Calculated properties

SiH2I2* → SiH2I* + I* on Co/Si-terminated CoSi(100) with 1.9 EtCp/nm² preadsorbed, 1.56 nm² cell
functional: harmonic transition-state theory on rev-vdW-DF2
remark: this method missed its lab check on clean surfaces' barriers; the barrier may be too low, as DFT didn't follow the whole path
log10 of the reverse reaction rate per site in s⁻¹ at unit coverages and 300 °C: -0.9
log10(s_r) at 300 °C, with s_r the reactive sticking coefficient without blocking by the layer: 0.0

aminated m-HfO2(001) with 3.8 bridging NH2/nm² and 3.8 bridging OH/nm², N atom (in F2N; bonded to 2 F, and to N of the surface) of reacted NF3 (split into F2N (on N) and F (on Hf)), coverage 0.95 per nm²
functional: PBEsol ΔSCF on r2SCAN+rVV10 geometries
remark: not checked against measurements; the surface is metastable, as it has a lower form; other products may be lower; less sure, as electrons probably drifted into a level that the hole pulls down
nitrogen 1s core-electron binding energy shift (ΔCEBE) from N bonded to 3 F in gaseous NF3: -4.61 eV